Computed values

- ZnS (F-43m), (112) APB, rigidly shifted along the boundary plane from the ideal structure, averaged over two inequivalent boundaries: r2SCAN expansion normal to the fault 0.237 Å